Simulation summary

1. Ni2Ge [P-62m]: DFT-LDA V/N 11.2 A^3/atom
2. GaAg2Au2 [P4/mbm], -2% [110] uniaxial strain: DFT (r2SCAN) V/N 18.5 A^3/atom